{"formula": "Ca2MgAg4Al3", "sg": "P-4m2", "xc": "PBEsol+D3(BJ)", "electronic DOS in a window of about ±0.2 eV centered on the Fermi energy [states/eV per atom]": 0.465}
{"formula": "HfRh5", "sg": "Cmmm", "xc": "HSE06 hybrid DFT", "electronic DOS in a window of about ±0.2 eV centered on the Fermi energy [states/eV per atom]": 0.718}
{"formula": "strontium palladium oxide SrPd4O8", "sg": "No. 166", "case": "under biaxial strain of -3% in the (0001) plane", "xc": "PBEsol+DMFT", "largest persistent d-electron local moment in the paramagnet [μB]": 1.516, "max. d-shell μ_inst [μB]": 1.635}
{"formula": "NiAgPd2In2", "sg": "P3m1", "case": "+2% biaxial strain in the (11-20) plane", "xc": "HSE06 hybrid DFT", "electronic DOS in a window of about ±0.2 eV centered on the Fermi energy [states/eV per atom]": 0.336, "E(ε) − E(0) [meV atom⁻¹]": 6.014, "direction-averaged in-plane stress σip (positive for tension) [GPa]": 3.130}
{"formula": "tantalum vanadium oxide TaV3O8", "sg": "No. 148", "xc": "DFT (PBEsol)", "net spin moment [μ_B/atom]": 0.33}
{"formula": "manganese telluride MnTe2", "sg": "No. 166", "case": "under biaxial strain of -0.8% in the (0001) plane", "xc": "DFT-LDA", "electronic DOS in a window of about ±0.2 eV centered on the Fermi energy [states/eV per atom]": 0.749, "spin polarisation near the Fermi level [%]": -17.10, "largest local spin magnetic moment μ_spin [μB]": 3.062, "measured": "unstrained MnTe2 (pyrite, Pa-3): ordered moment 5 μB (for Mn)"}
{"formula": "Ta-Zn compound TaZn3", "sg": "No. 187", "xc": "DFT (PBEsol)", "second-order elastic constant C13 [GPa]": 72.71, "second-order elastic constant C33 [GPa]": 223.4, "second-order elastic constant C44 [GPa]": 62.57, "polycrystalline Poisson's ratio ν (Hill average)": 0.354, "polycrystalline longitudinal sound velocity [km/s]": 4.106, "shear sound speed (polycrystalline) [km/s]": 1.952}
{"formula": "vanadium tungsten molybdenum selenide VWMoSe6", "sg": "No. 156", "xc": "HSE06 hybrid DFT", "largest local spin magnetic moment μ_spin [μB]": 1.279}
{"formula": "Y2ScNi9", "sg": "R-3m", "case": "at 3 GPa", "xc": "DFT (PBEsol)", "electronic DOS in a window of about ±0.4 eV centered on the Fermi energy [states/eV per atom]": 0.982, "spin polarisation near the Fermi level [%]": -2.36, "largest local spin magnetic moment μ_spin [μB]": 0.036}
{"formula": "CClN", "sg": "No. 107", "case": "at p = 1.5 GPa", "xc": "MS0", "electron effective mass m* [mₑ]": 1.13}
{"formula": "In4N2PSb", "sg": "No. 38", "xc": "WC", "volume [A^3/atom]": 22.3}
{"formula": "Cr-Co compound Cr8Co", "sg": "No. 139", "case": "uniaxial [100] strain of +1.2%", "xc": "SevenNet-l3i5 (machine-learned potential)", "E(ε) − E(0) [meV atom⁻¹]": 0.636, "σ_uniaxial (tensile > 0) [GPa]": 1.445}
{"formula": "hafnium tantalum vanadium carbide HfTaV2C4", "sg": "No. 12", "case": "uniaxial [100] strain of +4.5%", "xc": "r2SCAN meta-GGA", "maximum distance from Hf to its first-shell neighbors [angstrom]": 2.277, "mean strain normal to the load axis [%]": -0.912}
{"formula": "Ti-Fe-Cu compound Ti3FeCu", "sg": "No. 69", "xc": "SOGGA", "electronic DOS in a window of about ±0.2 eV centered on the Fermi energy [states/eV per atom]": 1.110}
{"formula": "scandium oxide ScO2", "sg": "No. 12", "case": "under biaxial strain of -1.2% in the (001) plane", "xc": "HSE06 hybrid DFT", "remark": "doubtful", "directional harmonic mean hole mass ⟨1/mh*⟩⁻¹ [mₑ]": 2.282}
{"formula": "Ag3P", "sg": "Pm-3m", "xc": "DFT (PBEsol)", "volume [A^3/atom]": 26.3}
{"formula": "rhombohedral BN", "case": "at p = 6 GPa", "xc": "non-SCC DFTB+LJ (tight binding)", "remark": "doubtful", "electron effective mass m* [mₑ]": 0.78}
{"formula": "cesium rubidium manganese antimonide CsRb3Mn2Sb4", "sg": "No. 38", "xc": "DFT (PBEsol)", "net spin moment [μ_B/atom]": 0.68}
{"formula": "C5H6N2O5", "sg": "No. 2", "case": "under biaxial strain of +2.4% in the (001) plane", "xc": "r2SCAN+D3(BJ)", "maximum distance from C to its first-shell neighbors [angstrom]": 1.501, "strain along the (001) plane normal [%]": -1.790}
{"formula": "LiAsO2", "sg": "No. 11", "xc": "PBE0", "computed smallest valence-to-conduction band gap at the same k-point [eV]": 4.884}
{"formula": "scandium titanium bismuth antimonide Sc2Ti2BiSb", "sg": "No. 107", "xc": "SevenNet-0 (machine-learned potential)", "second-order elastic constant C44 [GPa]": 20.76, "polycrystalline Poisson's ratio ν (Hill average)": 0.397, "polycrystalline longitudinal sound velocity [km/s]": 4.032, "shear sound speed (polycrystalline) [km/s]": 1.665, "Debye temperature derived from elastic moduli [K]": 200.6}
{"formula": "cesium potassium gold chloride CsKAu2Cl8", "sg": "No. 5", "case": "applied [010]–[001] shear of +4.5%", "xc": "DFT (PBEsol)", "E(ε) − E(0) [meV atom⁻¹]": 1.226, "shear stress component [GPa]": 0.296}
{"formula": "rubidium titanium tungsten nitride Rb2TiWN4", "sg": "No. 82", "xc": "HISS+SOC", "volume [A^3/atom]": 18.3}
{"formula": "cesium iridium sulfide Cs4IrS4", "sg": "No. 12", "xc": "PBEsol+SOC", "remark": "not the ground state", "largest local spin magnetic moment μ_spin [μB]": 1.215, "magnitude of the largest atomic orbital magnetic moment [μB]": 0.303}
{"formula": "V4N3", "sg": "R-3m", "xc": "PET-MAD-S 1.6 (machine-learned potential)", "volume [A^3/atom]": 9.4}
{"formula": "Hf2Ir2Co2InAl", "sg": "P-4m2", "xc": "PET-OMat-S (machine-learned potential)", "formation energy [eV/atom]": -0.63}
{"formula": "Sn-Cu-Au compound Sn3CuAu2", "sg": "No. 167", "xc": "r2SCAN meta-GGA", "formation energy [eV/atom]": -0.08}
{"formula": "V-Pd compound V4Pd", "sg": "No. 69", "case": "at p = 12 GPa", "xc": "DFT (PBEsol)", "Debye temperature derived from elastic moduli [K]": 388.0}
{"formula": "Ga3BN2Sb2", "sg": "Pm", "xc": "r2SCAN+D3(BJ)", "volume [A^3/atom]": 16.8}
{"formula": "cesium technetium fluoride CsTcF6", "sg": "No. 166", "case": "under biaxial strain of -1.5% in the (0001) plane", "xc": "PET-OMat-S (machine-learned potential)", "volume [A^3/atom]": 19.7}
{"formula": "MnAs2O6", "sg": "No. 162", "case": "in the unit cell of MnSb2O6", "xc": "N12", "net spin moment [μ_B/atom]": 0.56}
{"formula": "Cs2CAs2", "sg": "I4/mmm", "xc": "DFT (PBEsol)", "directional harmonic mean hole mass ⟨1/mh*⟩⁻¹ [mₑ]": 1.048, "median ħω of optical transitions [eV]": 2.756}